HSE06 with spin-orbit coupling gives GaAlPoTe<sub>4</sub> (space group No. 82) a difference between the direct and fundamental band gaps (HSE06+SOC) of 0.27 eV and a HSE06 band gap reduction due to spin-orbit coupling of 0.53 eV. r2SCANh gives iron monoxide (space group No. 15) a calculated energy gap of 1.8 eV.